InAl4N2As3 (space group I-4m2) | MS-PBEl | density of states N(E) averaged over approximately E_F ± 0.2 eV 0.118 states/eV per atom
Ni2GeSi (space group P2_1/m), -2% equibiaxial strain in (001) | DFT (r2SCAN) | density of states N(E) averaged over approximately E_F ± 0.2 eV 0.300 states/eV per atom | energy difference ΔE with respect to the unstrained lattice 9.773 meV/atom | ⟨σ_∥⟩ (tension positive) -6.078 GPa
FeSb2O6 (space group P-31m) | DFT (r2SCAN) | density of states N(E) averaged over approximately E_F ± 0.2 eV 0.525 states/eV per atom | degree of spin polarisation around E_F -97.08 % | Hill-averaged shear modulus G_H 61.80 GPa | E_Hill 160.6 GPa | elastic constant C11 281.1 GPa | elastic constant C12 152.4 GPa
La2NiCu (space group Amm2) | v2-sregTM | density of states N(E) averaged over approximately E_F ± 0.2 eV 1.009 states/eV per atom | average Fermi velocity 3.047 10⁵ m/s
Fe2Mn3Pt2Ni (space group Pmm2) | DFT-PBEsol (remark: doubtful) | density of states N(E) averaged over approximately E_F ± 0.2 eV 1.052 states/eV per atom
ZrGe2 (space group P4/nmm) | DFT (r2SCAN) | density of states N(E) averaged over approximately E_F ± 0.2 eV 0.776 states/eV per atom | relative energy vs. the P6222 polymorph 130.2 meV/atom
PdNi2Si2 (space group I4/mmm), at p = 6 GPa | DFT-PBEsol | density of states N(E) averaged over approximately E_F ± 0.2 eV 0.580 states/eV per atom
In4BP2As3 (space group R3m) | hybrid DFT (HSE06) | density of states N(E) averaged over approximately E_F ± 0.2 eV 0.027 states/eV per atom
Ge5Sn (space group Cmmm) | DFT (r2SCAN) | density of states N(E) averaged over approximately E_F ± 0.2 eV 0.433 states/eV per atom
Pt4B (space group R-3m) | optB88-vdW | density of states N(E) averaged over approximately E_F ± 0.2 eV 0.653 states/eV per atom
V5Si (space group Cmmm) | rMS-RPBEl | density of states N(E) averaged over approximately E_F ± 0.2 eV 0.895 states/eV per atom
NbPt2Co (space group P4/mmm) | DFT-PBEsol | density of states N(E) averaged over approximately E_F ± 0.2 eV 0.427 states/eV per atom | average Fermi velocity 2.793 10⁵ m/s
Ca3TaO6 (space group C2/m), +4.5% equibiaxial strain in (100) | DFT (r2SCAN) | density of states N(E) averaged over approximately E_F ± 0.2 eV 0.872 states/eV per atom | energy difference ΔE with respect to the unstrained lattice 33.28 meV/atom | ⟨σ_∥⟩ (tension positive) 8.670 GPa
MnAu4Mg3 (space group I4/mmm), +2.25% biaxial strain in the (001) plane, other dimensions held | MS-PBEl | density of states N(E) averaged over approximately E_F ± 0.2 eV 0.323 states/eV per atom | degree of spin polarisation around E_F -12.07 % | highest spin magnetic moment among all atomic sites 4.169 μB
Co2Ni2AgAl5 (space group P2/m), at p = 4 GPa | optB88-vdW | density of states N(E) averaged over approximately E_F ± 0.2 eV 0.486 states/eV per atom
V5Cr4 (space group I4/mmm) | DFT-PBEsol | density of states N(E) averaged over approximately E_F ± 0.2 eV 0.953 states/eV per atom
Pd3Au2AgPb2 (space group Amm2), lattice parameters set to Ni3Au2AgPb2 values | DFT-PBEsol | density of states N(E) averaged over approximately E_F ± 0.2 eV 0.388 states/eV per atom
Fe3Pd (space group Pmmn) | PBEsol+SOC | density of states N(E) averaged over approximately E_F ± 0.2 eV 1.090 states/eV per atom | highest spin magnetic moment among all atomic sites 2.828 μB | maximum absolute local orbital moment 0.065 μB
Hf2Ni4ZnGa (space group P-3m1) | DFT (LDA) | density of states N(E) averaged over approximately E_F ± 0.2 eV 0.640 states/eV per atom
Nb3GaN (space group Cmcm), +0.8% equibiaxial strain in (001) | optB88-vdW | density of states N(E) averaged over approximately E_F ± 0.2 eV 0.483 states/eV per atom
Co2Pt7 (space group P-31m) | SCAN+rVV10 | density of states N(E) averaged over approximately E_F ± 0.2 eV 0.710 states/eV per atom | degree of spin polarisation around E_F -10.66 % | highest spin magnetic moment among all atomic sites 2.219 μB
Y4SeTe5 (space group C2/m), (010) plane strained biaxially by +2.4%, remaining dimensions unchanged | DFT-PBEsol | density of states N(E) averaged over approximately E_F ± 0.2 eV 0.163 states/eV per atom | energy difference ΔE with respect to the unstrained lattice 8.442 meV/atom | ⟨σ_∥⟩ (tension positive) 1.694 GPa
Sr2CoGe (space group R3m), ε = +2% along [0001], all other strain components zero | r2SCAN+rVV10 | density of states N(E) averaged over approximately E_F ± 0.2 eV 0.987 states/eV per atom | energy difference ΔE with respect to the unstrained lattice 1.664 meV/atom | longitudinal stress in uniaxial tension (+) or compression (−) 0.874 GPa
Pt5Zn (space group P4/mmm) | AM05 | density of states N(E) averaged over approximately E_F ± 0.2 eV 1.284 states/eV per atom